{"formula": "KAgSn3", "sg": "I4mm, #107", "case": "(100) facet", "xc": "r2SCAN", "E_vac − E_F [eV]": 3.71}
{"formula": "CaTaN2", "sg": "R-3m, #166", "xc": "r²SCAN, at 300 K with vibrations", "phonon-corrected volume V at room temperature from the r2SCAN meta-GGA [Å^3/atom]": 12.16}
{"formula": "Mg5OS4", "sg": "I-4m2", "xc": "r2SCAN", "calculated band gap E_g [eV]": 4.00}
{"formula": "Ag2CdSiSe3S", "sg": "Cm, #8", "xc": "r2SCAN", "crystal density [g/cc]": 5.24, "ΔE vs. competing phases [meV/atom]": 33, "cohesive energy per atom [eV per atom]": 3.22}
{"formula": "bismuth dioxide (BiO2)", "sg": "C2/c, #15", "xc": "HSE06", "magnetic moment per atom [μB per atom]": 0.00}
{"formula": "Cr5Se6S2", "sg": "P-3m1, #164", "xc": "r2SCAN", "cell volume per atom [Å^3/atom]": 19.9}
{"formula": "Ca5Bi2Sb2", "sg": "Cmce, #64", "xc": "r²SCAN+rVV10", "current spin polarization (I_maj − I_min)/(I_maj + I_min) [%]": 0.00, "rms Fermi velocity [10⁵ m/s]": 1.99, "min. plasma freq. over all directions [eV]": 0.38, "bulk resistivity times mean free path, ρ_0λ [10⁻¹⁶ Ω m²]": 146.6, "ρ_0λ along the optimal transport axis [10⁻¹⁶ Ω m²]": 97.6, "resistivity × electron MFP, worst axis [10⁻¹⁶ Ω m²]": 643.6}
{"formula": "YNi3Si2", "sg": "P6/mmm, #191", "xc": "r2SCAN", "width of the energy window where the principal components of Re ε differ in sign [eV]": 0.00, "CIE 1976 a,b chroma": 2, "lightness index L*": 71, "a*": 1, "CIELAB yellow-blue coordinate b*": 1, "lowest plasma energy ħω_p over all polarisations [eV]": 3.85}